Simulation summary

compound; symmetry; functional; bulk modulus [GPa]
LaSi2P6; #36; r2SCAN+rVV10; 68
BiTeO4; #9; r2SCAN; 81